First-principles data

According to PBEsol, a (11-20)-oriented AlPrH6 surface (R-3m) (9.4 Å film) has a distance between the film's outermost nuclei of 8.619 Å and a shortest distance between two atoms of 1.707 Å.